Calculated properties

OH-terminated α-cristobalite SiO2(101) bearing 4.9 single Si–OH groups per square nanometer, C atom (in C6H19HfN4; bonded to 2 H, N and C; one of 2 alike) of the adsorbed product of the step O-Hf(NEtMe)3* + N2H4 → O-Hf(NEtMe)2(NHNH2)* + HNEtMe (earlier: Hf(NEtMe)4 binds at O-H and loses NEtMe as HNEtMe), adsorption density 0.61 nm⁻² by r2SCAN ΔSCF on r2SCAN+rVV10 geometries (remark: not checked against measurements; the product may have lower forms) => shift in C 1s core binding energy relative to carbon attached to 2 H, N and another C in Hf(NMeEt)4 gas -0.08 eV, initial-state part of the C 1s shift (relative to C bonded to 2 H, N and C in gaseous Hf(NEtMe)4) 0.53 eV, final-state (screening) part of the C 1s shift (relative to C bonded to 2 H, N and C in gaseous Hf(NEtMe)4) -0.61 eV